At the PBEsol level, the Ta-Ir-Al compound Ta2IrAl3 (space group P63/mmc, No. 194) shows a V/N of 15 Å^3/atom. At the r2SCAN level, the (100) surface of SrBe2PAs (space group I4mm) (3.7 Å film) (remark: doubtful: the cells may differ in a second way, such as a distortion that only some of them made, so their differences needn't come from the stated change) shows an EA of 2.9 eV. At the LDA level, wolframite-type ScTaO4(110) (space group P2/c, No. 13) (7.3 Å thick film) shows an EA of 3.4 eV. According to optB88-vdW, a (111)-oriented surface of yttrium indium carbide Y6In2C (space group Fm-3m, No. 225) (5.6 Å thick film) has a near-Fermi-level density of states (DOS, window half-width ≈ 0.2 eV) of 1.382 states/eV per atom. According to r2SCAN, Chevrel phase CaMo6S8 has a near-Fermi-level density of states (DOS, window half-width ≈ 0.4 eV) of 0.518 states/eV per atom. At the HSE06 level, CdAlAsSe(11-20) (space group R3m, No. 160) (8.2 Å thick film) shows a VBM depth below vacuum of 6.1 eV. At the HSE06+D3 level, TeP2O6F2 (space group P-3, No. 147) shows a computed energy band gap of 5.1 eV. At the r2SCAN level, a (010)-oriented surface of Nb-Mo compound NbMo5 (space group C2/m, No. 12) (8.9 Å thick film) (remark: doubtful) shows a near-Fermi-level density of states (DOS, window half-width ≈ 0.2 eV) of 0.705 states/eV per atom. At the TPSSh level, a substitutional Ni impurity at the Zn site in Cu2ZnGeTe4 (space group I-4, No. 82) (site fraction 1/4) (remark: doubtful: the run may have ended in a false, metastable or unconverged electronic or spin state) shows a computed highest occupied to lowest unoccupied eigenvalue gap of 0.000 eV, a total spin magnetic moment of the cell of 0.250 μ_B and a maximum site-projected spin moment of 0.169 μ_B. At the vdW-DF2 level, a substitutional As impurity at the S site (site 2 of 3) in In6TeS3Se2 (space group P3m1, No. 156) (site fraction 1/9) shows a computed highest occupied to lowest unoccupied eigenvalue gap of 0.000 eV. According to r2SCAN, the (11-20) surface of InGaF6 (space group R-3) (7.8 Å film) has a computed E_g (direct) of 4.298 eV. At the PBEsol level, Fe substituting for Co in Rh7Co (space group Fm-3m) (1 in 4) (remark: not the ground state) shows an energy of substitution of -0.3 eV.